Within DFT-HSE06, Si_i in rhombohedral barium titanium oxide (remark: this charge state isn't settled) is found to have a r_min(Si–O), charge state q = +4 of 1.68 Å and a r_min(Si–O), charge state q = +2 of 1.62 Å.